Computed values

## Hf₂Sn₂Te₃SSe₄, sheet
PBEsol results
calculated band gap: 0.00 eV

## arsenic(III) selenide (As₂Se₃) in No. 14, sheet, 2 layers
PBE+D3(BJ) results
calculated smallest direct gap: 1.308 eV
measured: bulk As2Se3 (phase not stated): smallest direct gap 2.0 eV (single crystal, 300 K, optical absorption)